Computed values

A recoiling Si atom in Si3N4 (β-Si3N4 structure, bonded to 4 N, 182-atom cell at 0 K, kicked about 3° off the line of one of its bonds, towards that neighbour, 3° from pointing at a bonded neighbour, 90° from the c axis, on a line that passes 0.1 Å from the N atom 1.7 Å ahead, one trajectory after a recoil of 22.6 eV) was studied in r²SCAN molecular dynamics, where its time to peak potential energy equals 64.4 fs, its distance between the recoiling atom and its original site at the time of maximum PE equals 0.12 Å, its N–N distance of closest approach in the simulation cell equals 1.29 Å, its closest approach between any nitrogen atom and any silicon atom in the cell equals 1.23 Å and its Si–Si distance of closest approach in the simulation cell equals 2.34 Å.

Within r²SCAN-D4//ωB97X-D3(BJ), the gas-phase dissociative ionization e⁻ + SbCl2(SMe) → SbCl2 + SMe⁺ + 2 e⁻ (remark: not checked against measurements) is found to have a 0 K thermochemical threshold energy of 11.54 eV.

RuO4 adsorbed on CH3-terminated Si(111), with one CH3 on each top Si atom (coverage 0.87 per nm², reacted: split into RuOH (with H from the surface, on C) and 3 × O (on Si), 3 Ru-O bonds opened) was studied in RPBE-D3//r²SCAN+rVV10 (remark: not checked against measurements; other products may be lower), where its reactive chemisorption energy, gas-phase reference (negative = exothermic) equals -2.60 eV.

Within PBEsol on HSE06 geometries, the model's 2 C atoms bonded to three Si and one H in the 4H-SiC in a stack of model of the nitrided SiO2–4H-SiC(11-20) interface (remark: atoms' shifts narrowly missed their lab check; one small model of the interface) is found to have a mean initial-state C 1s binding-energy shift (relative to the mean line inside the 4H-SiC) of -0.07 eV, a lowest initial-state C 1s binding-energy shift (relative to the mean line inside the 4H-SiC) of -0.10 eV and a highest initial-state C 1s binding-energy shift (relative to the mean line inside the 4H-SiC) of -0.05 eV.

A surface Al atom (bonded to 6 Ru and 2 Al, and to O of the adsorbate; level with the adsorbate-free surface's top heavy atom; one of 3 alike) beside reacted O3 (split into 3 × O (on Al and Ru)) on clean (110)-oriented RuAl surface (coverage = 1.00/nm2) was studied in r²SCAN ΔSCF on r²SCAN+rVV10 geometries (remark: its lab check passed, but had no case like this; its calibration, in a metal, may not carry over; other products may be lower), where its Al 2p3/2 binding energy (referenced to the Fermi level, calibrated to one measured line) equals 71.91 eV.

A Ta atom (bonded to 2 O at 2.07 to 2.11 Å, 4 N at 2.12 to 2.52 Å and 1 Ta at 2.78 Å; bonded to the added O; in the electrode's outer plane) at O on N's site (in the electrode's outer plane) in a stack of TaN(001)/m-HfO2(001)/TaN(001) stack was studied in PBEsol ΔSCF on r²SCAN geometries (remark: atoms' shifts narrowly missed their lab check; one small model of the interface; the stack has a lower, rebuilt form), where its Ta 4f chemical shift with respect to TaF5 vapour (solid's binding energy from the Fermi level, vapour's from the vacuum level) equals -10.96 eV, its Ta 4f core-electron binding energy (CEBE) minus its mean inside the electrode without the defect equals 0.54 eV, its ΔE_init(Ta 4f) relative to the mean binding energy inside the electrode of the defect-free cell equals 0.60 eV and its final-state contribution to the Ta 4f core-level shift relative to the mean line inside the electrode without the defect equals -0.06 eV.

Within optB88-vdW//r²SCAN+rVV10, tricarbonyl(trimethylenemethane)ruthenium adsorbed on a full inhibitor layer of acetylacetone (enol) (bound by Hacac + OH* → C5H7O2* + H2O; 3.6 per nm²) on amorphous Al2O3 with 7.2 OH per nm² (1.11 nm² cell) (remark: not checked against measurements; one patch of a glass that a learned potential made; the slab has a lower form) is found to have a molecular adsorption energy (negative if bound) of -0.73 eV.

the gas-phase dissociative electron attachment e⁻ + InMe(OH) → InMe⁻ + OH was studied in CCSD(T)//ωB97X-D3(BJ) (remark: not checked against measurements), where its 0 K thermochemical threshold energy equals 2.28 eV.

Within r2SCAN, an O atom (bonded to 1 In, 1 Ga and 2 Zn; 2.85 Å from the defect) at interstitial H (charge +1; as a hydroxyl; nearest metals Zn at 2.6 Å, Ga at 2.7 Å, Zn at 2.8 Å, Zn at 2.8 Å and In at 2.9 Å) in amorphous In-Ga-Zn oxide (In:Ga:Zn = 5:1:6) (remark: not checked against measurements; a learned potential made the glass; without the cell's charged background, about 0.2 eV higher per unit of positive charge; with the core hole its sign may differ) is found to have an initial-state O 1s binding energy relative to the average for oxygen in the defect-free film of 0.27 eV and an initial-state O 1s core-level binding energy shift relative to the same atom in the defect-free structure of -0.11 eV.

Within HSE06 on r²SCAN geometries, a Zn atom (bonded to 5 O; 2.93 Å from the defect) at interstitial H (charge +1; as a hydroxyl; nearest metals Ga at 2.5 Å, Ga at 2.6 Å, Ga at 2.7 Å, In at 2.8 Å and Zn at 2.8 Å) in amorphous InGaZnO4 (cooled at 270 K/ps) (remark: such values missed their lab check; a learned potential made the glass) is found to have a nuclear quadrupole coupling constant C_Q of ⁶⁷Zn of -13.3 MHz.

Within ωB97M-V/SMD//B3LYP-D4, the first intermediate in the aqueous cleavage of the Si-O bond of Si(OSiH3)2F-OSiH3 (a cluster model of SiO2) by water (helped by F⁻) (3 further explicit waters, etchant at 1 mol/L, associative path; at this point: adduct) is found to have a WBI of the Si–O bond to the leaving group of 0.70, a net atomic charge of the silicon centre from intrinsic atomic orbitals of 1.90 e and an IAO charge on the leaving O of -1.02 e.

single Li atom on freestanding 1H-MoS2 monolayer with two adjacent S column vacancies (four S atoms missing) was studied in RPBE on r²SCAN+rVV10 geometries (remark: the same calculation in r2SCAN+rVV10 missed its lab check), where its binding energy at the most stable site, relative to the free atom (positive = bound) equals 2.54 eV, its E_TS (through-sheet penetration, free atom = 0) equals -0.06 eV, its energy at the most stable site relative to an adatom on the pristine sheet equals -1.13 eV and its transition-state energy of through-layer migration, adatom on the pristine layer as reference equals 1.35 eV.

Within DD-PBE0, Cl occupying the oxygen site in a-Ga2O3 (at an O site with original Ga–O bond lengths of 1.86, 1.86 and 1.91 Å, E_F at the CBM, referenced to ½Cl2 and ½O2) (remark: a learned potential made the glass; not checked against measurements; one site in one model) is found to have a defect formation energy E^f[X^q] for q = +1 of 4.34 eV.

Within r2SCAN, O on N's site next to Si on Al's site in wurtzite AlN (space group P63mc) (in its lowest form at each charge) (remark: not checked against measurements) is found to have a lowest principal elastic dipole moment at charge 0 (positive sign: defect expands the lattice) of -1.3 eV, an intermediate principal elastic dipole component, charge 0 (sign convention: positive = expansive) of -1.2 eV and a maximum eigenvalue of the elastic dipole tensor P_ij for q = 0 (positive = expansive) of 12.5 eV.

the reaction TaCp(CO)4* → TaCp(CO)3* + CO* on Si-terminated TaSi2(10-12) was studied in optB88-vdW//rev-vdW-DF2 (remark: this method puts whole depositions too far uphill; the surface itself rearranges), where its reaction energy with each species adsorbed separately equals -1.63 eV.

Within PBEsol, P42/nmc-phase Hf0.75Zr0.25O2 with 6.25% O-site vacancies left uncompensated (zero stress, one Hf24Zr8O60 special quasirandom structure (SQS)) (remark: the same calculation in r2SCAN+rVV10 missed its lab check; the tetragonal cell is distorted, and is tetragonal only on average; the cell is held, and may deform if free; the gap is narrow, which makes responses unsure; linear only in small fields; functionals disagree widely) is found to have an average low-frequency dielectric constant at constant strain of 44.8, a smallest principal value of ε_r^S (static) of 21.3, an ε_2^S (static, ε_1^S ≤ ε_2^S ≤ ε_3^S, principal values) of 50.3 and a largest principal static dielectric constant at fixed strain of 62.9.

Within r²SCAN on HSE06 geometries, the nitrogen–nitrogen complex (N_O–N_O) in monoclinic hafnium(IV) oxide (space group P2_1/c, No. 14) (charge +3, spin 1/2, on the O site with 3 Hf at a mean 2.08 Å and the O site with 3 Hf at a mean 2.08 Å, about C1 symmetry, nucleus: O with 4 Hf at 2.03 to 2.32 Å, 3.59 Å from the atom with the most spin) is found to have a ¹⁷O quadrupolar coupling constant C_Q of 0.91 MHz and a Voronoi atomic spin population ρ of 0.012 electrons.

Chemical (antisite) disorder in titanium monosilicide (space group Pnma, No. 62) (long-range atomic order 0.75, ordered limit 1, random limit 0) was studied in PBEsol (remark: the lattice partly rebuilt itself on relaxing; a cell changed shape, which a film might not allow), where its typical spacing from one silicon atom to the closest other silicon atom equals 2.39 Å, its typical separation of Si from its nearest Ti neighbour equals 2.52 Å and its typical spacing from one titanium atom to the closest other titanium atom equals 2.91 Å.

the gas-phase reaction WF6 + SiH3OH → W(OSiH3)F5 + HF (second reactant: a molecular model of a lone silanol, in its smallest model; surface modeled: silica) was studied in ωB97X-D3(BJ), where its R_W–F (reacting bond in reactant 1) equals 1.84 Å, its W-F Mayer BO (reacting bond, reactant 1) equals 1.09, its Hirshfeld charge q_W in reactant 1 equals 0.99 e, its length of the reacting H–O bond in the second reactant equals 0.96 Å and its Mayer bond order of the reacting H-O bond in the second reactant equals 0.94.

Within r²SCAN + T-matrix and Boltzmann transport, a silicon interstitial defect in α-germanium (uncharged defects at 1E20/cm3, 300 K, relaxation-time approx.) (remark: this method missed its lab check) is found to have a ν at 50% cumulative κ_L of 0.89 THz and a MFP below which phonons contribute 50% of the lattice thermal conductivity of 960 nm.

Within transition-state theory on ωB97M-V//r²SCAN+rVV10, the reaction O-H* + Ta(NtBu)(NMe2)3 → O-Ta(NtBu)(NMe2)2* + HNMe2 (Ta(NtBu)(NMe2)3 = (tert-butylimido)tris(dimethylamido)tantalum) on methylated amorphous SiO2 with 2.8 Si-CH3/nm² and 1.4 OH/nm² (model of SiOCH) (A = 1.45 nm², P = 10 Pa) (remark: r2SCAN+rVV10 missed its lab check on sticking probabilities; an upper limit; no saddle was found; one patch of a glass that a learned potential made; the slab may have a lower form) is found to have a base-10 logarithm of the per-site net rate in s⁻¹ at 150 °C, assuming no competing reactions of 4.1, a base-10 logarithm of the per-site net rate in s⁻¹ at 250 °C, assuming no competing reactions of 4.1, a base-10 logarithm of the per-site net rate in s⁻¹ at 350 °C, assuming no competing reactions of 4.0 and a base-10 logarithm of the per-site net rate in s⁻¹ at 450 °C, assuming no competing reactions of 4.0.

Within HSE06//r²SCAN+rVV10, 4H-SiC(0001), with one H on each top Si atom, after adsorbing 12.2 H per nm² (0.98 nm² supercell) (remark: a rebuilt layer, which a real surface needn't reach; on the hexagonally stacked one of this polytype's two terraces; r2SCAN+rVV10 missed its lab check on level shifts) is found to have a modification-induced vacuum level shift, measured against the potential deep inside the slab of -0.31 eV.

Within r²SCAN+rVV10, HfCl4 adsorbed on Si0.5Ge0.5(100)-(2×1), with one Cl on each dimer atom (coverage 0.82 per nm², intact) (remark: one random arrangement of the alloy) is found to have a minimum nonbonded Hf(ads)···Cl(surf) distance of 3.52 Å and a largest Hf-Cl bond length change upon adsorption of 0.011 Å.

Within HSE06, a missing oxygen atom in cubic yttrium sesquioxide (space group Ia-3, No. 206) (spin-1/2 center with charge +1 and roughly C1 symmetry) is found to have a combined contribution of all oxygen atoms to the net spin magnetisation of 0.26 electrons and a combined contribution of all yttrium atoms to the net spin magnetisation of 0.74 electrons.

Within B2GP-PLYP-D3(BJ)//ωB97X-D3(BJ), the gas-phase dissociative ionization e⁻ + PbCl4 → PbCl3 + Cl⁺ + 2 e⁻ (remark: not checked against measurements) is found to have a 0 K thermochemical threshold energy of 15.33 eV.

Within r2SCAN, ZrO2:Al (Pca2₁, 6.25% cation-site substitution, 1.56% of O sites vacant for charge balance) (ε_biax = +2%, (111) film, one Zr30Al2O63 SQS, monodomain, axes: 1 long, 3 along P (P = 0 in fluorite)) (remark: not checked against measurements) is found to have a piezoelectric stress constant e31 of -1.97 C m⁻², a piezoelectric stress constant e32 of -1.61 C m⁻², a piezoelectric stress constant e15 of -0.17 C m⁻² and a piezoelectric stress constant e24 of 0.95 C m⁻².

Within r2SCAN, an O vacancy in amorphous In-Zn oxide (In:Zn = 1:3) (153-atom sample no. 7) (remark: a learned potential made the glass; not checked against measurements) is found to have a mean energy over all O sites relative to the most stable form found, charge +2, each only locally relaxed of 1.85 eV and a std. dev. of the energy over all O sites, charge +2, locally relaxed structures of 0.75 eV.

an Si2=N• dangling bond near the Si3N4/polar GaN interfaces (2.4 Å into the amorphous Si3N4 from interface 2, the N face, (000-1), of GaN against Si3N4, total charge +1, reaction: N-H + H on an anion → bare N + H2) was studied in HISS + transition-state theory with a kT/h prefactor (remark: one path at one site in one model; not checked against measurements), where its lg(k_f/s⁻¹), ZPE-corrected, at 125 °C equals -26.2 and its lg(k_f/s⁻¹), ZPE-corrected, at 400 °C equals -10.0.

An In atom (bonded to 5 O at 2.03 to 2.39 Å) in amorphous indium-gallium oxide (2:1 In:Ga) (quenched, defect-free, sample ID 1) was studied in HSE06 on r²SCAN geometries (remark: such values missed their lab check, which had only other elements; a learned potential made the glass), where its ¹¹⁵In NQCC (C_Q) equals -199 MHz.

Within CCSD(T)//ωB97X-D3(BJ), gas-phase ligand exchange between WOF4 and BH3 to form WH(O)F3 and BH2F (remark: not checked against measurements; its basis overbinds saddles with such heavy atoms, so the barrier is probably too low) is found to have an enthalpy of the singlet transition state for step 2 of 2 relative to the separated reactants at 298 K of -34.4 kJ mol⁻¹.

interstitial H in the Si3N4/Si(001) interface region (0.2 Å into the Si from interface 2, bonded to 1 N at charge +1, bonded to 1 Si at charge -1, Fermi level at the VBM of Si, against H2 molecules) was studied in r2SCAN (remark: one site in one model; includes a wider rearrangement of the stack; not checked against measurements), where its E^f (q = -1) equals 1.60 eV.

Within optB88-vdW//rev-vdW-DF2, cyclo[CH2CH2CH2CH2CHCH](ads) on Ru(0001) (remark: the same calculation in rev-vdW-DF2 missed its lab check on binding energies) is found to have a ΔG of adsorption at 200 °C and a pressure of 10 Pa, harmonic adsorbate model of -0.13 eV, a ΔG of adsorption at 300 °C and a pressure of 10 Pa, harmonic adsorbate model of 0.14 eV and a ΔG of adsorption at 400 °C and a pressure of 10 Pa, harmonic adsorbate model of 0.41 eV.